First-principles data

formula  symmetry  method  result
Zr2IrGa2  P4/mbm  r2SCAN  states at the Fermi level 0.54 per eV per atom
F5 Li1 U1  I4$_1$/a, tetragonal  r2SCAN+U  mean Bader charge (Li) 0.92 e; mean Bader charge (U) 2.95 e; mean Bader charge (F) -0.77 e
In5 Ni1 Y1  P4/mmm, tetragonal  r2SCAN  interband ε2 (0.5 eV) 41; interband ε2 (0.75 eV) 36; interband ε2 (1 eV) 33; interband ε2 (1.25 eV) 30; interband ε2 (1.5 eV) 30; interband ε2 (2 eV) 29
Ca2Cd3O5  C2/m  r2SCAN  energy above hull 0.0 meV/atom; cohesive energy 4.22 eV/atom; density 6.22 g/cm³